Within rev-vdW-DF2, Mo(CH3)Cp2Cl adsorbed on Mo(110) (remark: some starts fell apart, so it may be short-lived) is found to have a nearest-neighbor distance from adsorbate Mo to surface Mo of 2.48 Å, a minimum adsorbate–surface C–Mo distance of 2.16 Å, a minimum adsorbate–surface H–Mo distance of 2.15 Å, a minimum adsorbate–surface Cl–Mo distance of 2.62 Å, a largest Mo-C bond length inside the adsorbate of 2.48 Å and a longest intra-adsorbate C-C bond length of 1.51 Å.